DFT results

β-Si3N4(0001) with 6.0 OH and 6.0 NH per nm², carrying the product of Ru(dmbd)(CO)3 → Ru(dmbd)(CO)2* + CO, reaction Ru(dmbd)(CO)2* + H2 → RuH(CO)2(dmbd·H)*, 1.50 nm² cell, gas at 10 Pa by transition-state theory on ωB97M-V//r2SCAN+rVV10 (remark: not checked against measurements; a lower path may exist; the saddle may be that of another motion; the slab has a lower form) -> lg(k/s⁻¹) for the reaction starting from the adsorbed state, 250 °C 5.3
amorphous SiO2 with 4.1 OH per nm², reaction O-H* + HfCl4 → O-HfCl3* + HCl at a full inhibitor layer of butanoic acid (bound by nPrCOOH + OH* → C4H7O2* + H2O; 3.4 per nm²), 1.45 nm² cell, gas at 10 Pa by transition-state theory on rev-vdW-DF2//r2SCAN+rVV10 (remark: not checked against measurements; from a constrained structure, not a true saddle; one patch of a glass that a learned potential made; the slab has a lower form; with estimated vibrations) -> lg(k/s⁻¹) for the reaction starting from the adsorbed state, 250 °C -5.9
bare tungsten(110), reaction [C6H13S]* + MoCl5 → Cl* + [C6H13S]MoCl4 at a full inhibitor layer of hexanethiol (bound by HexSH → C6H13S* + ½ H2; 6.1 per nm²), 1.48 nm² cell, gas at 10 Pa by transition-state theory on rev-vdW-DF2//r2SCAN+rVV10 (remark: not checked against measurements; each molecule is taken to wait as the bound ion; from a constrained structure, not a true saddle; the adsorbed precursor is ionized, so this holds only at about one per cell; the top may be a constrained point on the way into the layer; with estimated vibrations) -> lg(k/s⁻¹) for the reaction starting from the adsorbed state, 400 °C -19.5
bare ruthenium(0001), reaction [C5H7O2]* + Ru(dmbd)(CO)3 → [C5H7O2]Ru(dmbd)(CO)2* + CO (Ru(dmbd)(CO)3 = tricarbonyl(2,3-dimethylbutadiene)ruthenium) at a full inhibitor layer of acetylacetone (enol) (bound by Hacac → C5H7O2* + ½ H2; 2.5 per nm²), less one molecule per cell,, 1.57 nm² cell, gas at 10 Pa by transition-state theory on rev-vdW-DF2//r2SCAN+rVV10 (remark: not checked against measurements; from a constrained structure, not a true saddle; the products lie above the transition state; the top may be a constrained point on the way into the layer; with estimated vibrations) -> lg(k/s⁻¹) for the reaction starting from the adsorbed state, 250 °C 8.2